First-principles data

Calculations on Cl adatom on bare WC(0001), W-terminated with r²SCAN+rVV10 yield a distance to the nearest W atom (at the easiest hop's saddle) of 2.50 Å, a height above the clean surface's outermost atom (at the easiest hop's saddle) of 2.02 Å, a Bader charge (at the easiest hop's saddle) of -0.63 e and a magnitude of its Hirshfeld spin moment (at the easiest hop's saddle) of 0.00 μB.
With r²SCAN+rVV10, we obtain for a single gallium atom on the (100) face of tungsten (remark: the slab's magnetism may be an artefact) a distance to the nearest W atom (at the easiest hop's saddle) of 2.56 Å, a height above the clean surface's outermost atom (at the easiest hop's saddle) of 1.82 Å, a Bader charge (at the easiest hop's saddle) of -0.09 e and a magnitude of its Hirshfeld spin moment (at the easiest hop's saddle) of 0.00 μB.